Computed values

Task: estimate the r2SCAN meta-GGA result for RbBF4 (space group I-4).
Answer: magnetic moment 0.0 μB/atom

Q: What does r2SCAN meta-GGA give for SrIrSi3 (space group I4mm, no. 107)?
A: The magnetic moment is 0.0 μB/atom.

Q: What does r2SCAN meta-GGA give for Cs4Na2Tl2Pb7 (space group C2, no. 5)?
A: The magnetic moment is 0.0 μB/atom.

Q: What does r2SCAN meta-GGA give for CoFe2S4 (space group Pban, no. 50)?
A: The magnetic moment is 0.0 μB/atom.

Q: What does r2SCAN meta-GGA give for RePt (space group P4/mmm, no. 123)?
A: The magnetic moment is 0.0 μB/atom.

Task: estimate the GGA-PBE result for ScRu2Be3 (space group P6/mmm, no. 191).
Answer: magnetic moment 0.0 μB/atom

Task: estimate the r2SCAN+rVV10 result for K2CeAg2S4 (space group C2/m, no. 12).
Answer: magnetic moment 0.0 μB/atom

Q: What does r2SCAN meta-GGA give for LiNi2Al (space group I4/mmm, no. 139)?
A: The magnetic moment is 0.0 μB/atom.